Calculated properties

[r2SCAN-L] ordered TaMo0.75W0.25N (space group I4mm) (remark: doubtful: it includes the strain energy of another functional's geometry): energy of mixing from TaMoN and TaWN in the P4/nmm structure = -0.694 meV/atom
[PET-OMat-S (machine-learned potential)] Ta2MoWN2 (space group P4mm): energy of mixing from TaMoN and TaWN in the P4/nmm structure = -2.887 meV/atom